Calculated properties

With DFT-PBEsol, we obtain for trigonal Al3BN2P2 (P3m1) a formation energy per atom of -0.69 eV per atom.

With DFT-HSE06, we obtain for a (100)-oriented surface of monoclinic InGa3Al2P6 (C2) (5.9-Å-thick slab) a specific surface energy of 0.96 J/m^2.

With DFT-r2SCAN, we obtain for a neutral aluminum antisite on the tantalum site (site 2 of 3) in trigonal Zr3Ta3Al2C4 (P3m1) (36-atom host supercell) a DOS within ~0.4 eV of E_F of 0.312 states/eV per atom.

Calculations on a substitutional nitrogen impurity at the carbon site in trigonal Nb2CSe2 (P-3m1) (25% N doping) with r2SCAN+D3(BJ) (remark: doubtful: a reported test of magnetic order or of stability may not show what is said of it) yield a doped-site bond distance d_avg, averaged over the 6 nearest neighbours of 2.280 Å.

With OFR2, we obtain for a substitutional scandium impurity at the hafnium site (site 1 of 2) in tetragonal Hf3ZrC4 (P4/mmm) (1 out of 12) a DOS within ~0.4 eV of E_F of 0.167 states/eV per atom.

Calculations on a neutral B vacancy in AlB2-type VB2 (P6/mmm) (24-atom cell) with DFT-r2SCAN yield a DOS within ~0.4 eV of E_F of 0.363 states/eV per atom.

Calculations on a substitutional calcium impurity at the barium site (9-fold site) in tetragonal Ba3Hf2O7 (I4/mmm) (1 out of 6) with DFT-r2SCAN yield a unit-cell parameter a of 4.151 Å, a cell length c of 21.43 Å and a change in cell volume per atom of -2.061 %.

With DFT-PBEsol, we obtain for a substitutional ruthenium impurity at the nickel site in L12 MnNi3 (1 out of 24) a DOS within ~0.4 eV of E_F of 1.101 states/eV per atom, a near-E_F spin polarization of 19.34 %, a total spin moment m_s of the cell of 34.02 μ_B and a maximum local spin moment of 3.021 μ_B.

Calculations on a (010)-oriented surface of monoclinic Pb3SnS4 (P21/m) (8.3-Å-thick slab) with HSEsol yield an electron affinity of 3.17 eV.

With DFT-r2SCAN, we obtain for a (001)-oriented surface of orthorhombic Au5Ag6Sn (Immm) (18.4-Å-thick slab) a calculated VBM–CBM gap of 0.00 eV.

With DFT-HSE06, we obtain for monoclinic AgCuSnTe3 (P21/m) a DOS within ~0.4 eV of E_F of 0.411 states/eV per atom.

With DFT-HSE06, we obtain for a (010)-cut slab of AuAsTe (thickness: approx. 8 Å, indexing: ordered cell) a DOS within ~0.2 eV of E_F of 0.259 states/eV per atom.